DFT-r2SCAN predicts that Cu2MgSiSe4 in Pmn21 has a net magnetization of 0.00 μ_B/atom.

vdW-DF3-opt2 predicts that CsAuCd₂ in R3m has a ΔEf of -0.20 eV atom⁻¹.

DFT-r2SCAN gives Na3MoO3F3 in R3 a rigidity modulus of 26 GPa and an E-modulus of 68 GPa.

r²SCAN+rVV10 gives the Mg₂PtO₄ (110) surface in P4₃22 (remark: may be polar) a surface energy per unit area of 2.12 J/m².

DFT-PBEsol predicts that the HfCrB₄ (021) surface in Cmmm has a surface energy per unit area of 3.13 J/m².

r²SCAN+rVV10 gives the NbS₃-HP (201̄) surface in P2₁/m a surface energy per unit area of 0.32 J/m².

r²SCAN+rVV10 predicts that Mg2CdSeS2 in Cmc21 has a V/N of 24.3 Å3/atom.

DFT-r2SCAN predicts that CrTi₃S₆ in R3̄ has a maximum local moment m_max of 3.04 Bohr magnetons, a net magnetization of 0.00 T, an absolute spin polarisation at the Fermi level of 0.00 % and an E(lowest non-FM order) − E(FM) of -48 meV per magnetic atom. In experiments on CrTi3S6 (phase not stated), the saturation moment per atom is 0.073 μB (saturation moment, per intercalated metal atom).

Boltzmann equation in PET-MAD, on a structure that the potential relaxed and DFT didn't, with S's mass set to 65.4 predicts that ZnS in F4̄3m (temperature: 300, grain: 20, mass of: S, mass: 65.4) has a relative coherence contribution to the lattice thermal conductivity at 300 K (BTE, machine-learned potential, mass of one element modified) of 1.11 %, a four-phonon scattering fraction for heat-carrying phonons at 300 K (BTE, MLIP, one element's mass changed) of 13.4 %, a mean free path Λ50 at which the normalized cumulative κ_lat reaches 0.5 (BTE with an ML potential, one element's mass modified, T = 300 K) of 108.6 nm, an a-axis lattice thermal conductivity at 300 K (BTE, machine-learned potential, atomic mass of one element modified) of 25.18 W m-1 K-1, a MLIP-based phonon thermal conductivity in the b direction at 300 K from Boltzmann transport theory with one element's mass artificially altered of 25.18 W m-1 K-1 and a MLIP-based κph parallel to c at 300 K from the Peierls–Boltzmann equation, with one element assigned a different atomic mass of 25.18 W m-1 K-1.

DFT-PBEsol gives La₂Ni₄ZnGe₃ in P4mm a mass density of 7.83 g cm⁻³, a signed distance to the hull of all other phases (positive above) of 53 meV/atom and a N(EF) of 0.94 per eV per atom.

DFT-r2SCAN predicts that SrNi₂Ge in P6₃/mmc has a mass density of 6.06 g cm⁻³, a signed distance to the hull of all other phases (positive above) of 1 meV/atom, a cohesive energy Ec of 4.16 eV atom⁻¹ and a N(EF) of 0.55 per eV per atom.

Boltzmann equation in the hybrid HSE06 gives Ba₂Cu₃O₅ in Cmmm a coherence (tunnelling) conductivity normalised to total κL at 300 K (HSE06 + BTE) of 8.40 % and a mean phonon Γ/ω (HSE06, 300 K) of 2.7 %.

r²SCAN+rVV10 predicts that MgPtGa₄ in Cmcm has a bulk modulus of 90 GPa.

DFT-r2SCAN predicts that Ti₃NbAl₂C₂ in P3m1 has a 300 K resistivity of 8-nm-wide square nanowires from r2SCAN, corrected for spin-orbit interaction where applicable of 29.5 μΩ cm, a Drude momentum relaxation time of electrons at 300 K in r2SCAN, with any spin-orbit coupling correction included of 24.2 fs, an electrical resistivity due to phonon scattering at 77 K in the Ziman approximation, using r2SCAN with any correction for spin-orbit interaction of 1.39 μΩ cm, a ħω_p (r2SCAN, incl. any SOC correction) of 3.16 eV, a relative temperature coefficient of the electron-phonon resistivity, d(ln ρ)/dT, at 300 K of 0.437 % per K and a ratio of worst-direction to best-direction resistivity in r2SCAN, after any SOC correction of 3.38.

r²SCAN+U predicts that the (110) surface of FeP3O9 in Cc (remark: perhaps lowered by a distortion) has a surface energy per unit area of 1.10 J/m².

isotropic Eliashberg theory in r²SCAN gives Ti₂NbC in C2/m a r2SCAN superconducting transition temperature from isotropic Eliashberg theory including any spin-orbit correction of 3.7 K.

r²SCAN+rVV10 predicts that Hg₂Cd₂ZnSe₅ in I4̄m2 has a ΔEf of -0.54 eV atom⁻¹.

DFT-r2SCAN gives BaZnMoF₇ in P2₁/c a rigidity modulus of 21 GPa and an E-modulus of 57 GPa.

a learned potential, Reuss's bound at 300 K, on a structure that the potential relaxed and DFT didn't predicts that Sc3Rh2Ga9 in Immm has a MLIP-predicted bulk modulus (Reuss average) at 300 K of 106.8 GPa.

r²SCAN+rVV10 gives NaGe₃SbTe₅ in R3m a net magnetization of 0.00 μ_B/atom.

DFT-r2SCAN gives CaNiZn in P6̄2m a ΔEf of -0.16 eV atom⁻¹.

AMSET without the carriers' screening of phonons (r²SCAN's bands fitted to HSE06's, with spin-orbit coupling) predicts that WTe₂ in R3m has a ratio of POP to total scattering rate for holes in the pristine crystal at T = 900 K of 56 %, an AMSET peak σS² along the most favorable axis divided by σS² along the least favorable axis at equal p-type doping and 900 K of 11.7, a p-type PF_max (AMSET, best axis, 900 K) of 77.6 μW/(cm K²), an AMSET-predicted p-type electrical conductivity at a carrier density of 10¹⁹ cm⁻³ and T = 900 K of 70 S/cm and a hole mobility at p = 10¹⁹ cm⁻³ and 900 K (AMSET) of 43 cm²/(V s).

DFT-r2SCAN gives cubic In₂O₃ a mass density of 7.03 g cm⁻³, a signed distance to the hull of all other phases (positive above) of -516 meV/atom and a cohesive energy Ec of 4.50 eV atom⁻¹. Experimentally, In2O3 (Ia-3) has a density of 7.179 g/cm³ (D5_3) and a cohesive energy of 4.46 eV per atom (heats of formation).

HSEsol predicts that PbLa₂Br₂ in P3̄m1 has a net magnetization of 0.00 μ_B/atom.

DFT-r2SCAN gives 1T-SnSe₂ in P3̄m1 an EPC constant λ at an n-type doping level of 0.1 electrons/atom (r2SCAN) of 0.88, an Allen-Dynes logarithmic average frequency ωln for n-type doping of 0.1 carriers per atom, calculated with r2SCAN of 11.1 meV, a r2SCAN-based critical temperature for superconductivity in anisotropic theory under n-type doping of 0.1 electrons per atom of 7.6 K and a SC transition temperature (r2SCAN, electron-doped, 0.1 e⁻/atom) of 7.4 K.

DFT-r2SCAN gives chalcopyrite CuInS2 in I-42d a rigidity modulus of 27 GPa and an E-modulus of 73 GPa.

Meep, on r²SCAN predicts that Mn₂FeB₂ in P4/mbm has a wire-grid polarizer extinction ratio at 365 nm of 28.6 dB and a TM transmittance of the wire-grid polarizer at 365 nm of 66 %.

r²SCAN+rVV10 gives K₂MnBr₅ in Cmcm a rigidity modulus of 5 GPa and an E-modulus of 14 GPa.

Boltzmann equation in r²SCAN gives ZrGe₂O₆ in P4₂/mnm (temperature: 600) an average κL (r2SCAN, 600 K) of 5.04 W m-1 K-1, a minimum over directions of the lattice thermal conductivity κl at 600 K from r2SCAN Boltzmann transport of 4.65 W m-1 K-1, a r2SCAN Boltzmann-transport lattice thermal conductivity anisotropy (highest/lowest direction) at 600 K of 1.25, a r2SCAN Boltzmann-equation mean phonon linewidth relative to frequency at 600 K of 5.13 % and an off-diagonal share of the lattice thermal conductivity at 600 K from r2SCAN Boltzmann transport of 21.13 %.

r²SCAN, Reuss's bound at 300 K gives G-phase Ti₆Ni₇Al₁₆ a r2SCAN Reuss-averaged bulk modulus at 300 K of 137.8 GPa.

DFT-HSE06 gives Sr2TmTaO6 in P21/c (remark: 4f levels left out) a calculated band gap Eg of 5.51 eV.

Boltzmann equation in r²SCAN+rVV10 gives Cu₂CdSiTe₂Se₂ in Fmm2 an off-diagonal share of the lattice thermal conductivity at 300 K from r2SCAN Boltzmann transport of 3.27 %, a ratio of the largest to the smallest principal lattice thermal conductivity at 300 K in r2SCAN with van der Waals interactions of 1.23, a κ_lat along the lowest-conductivity axis (T = 300 K, r2SCAN+rVV10) of 2.79 W m-1 K-1, an average frequency-normalised phonon broadening at 300 K from r2SCAN including dispersion interactions of 2.8 % and a r2SCAN BTE lattice thermal conductivity at 300 K, averaged over x, y and z of 3.19 W m-1 K-1.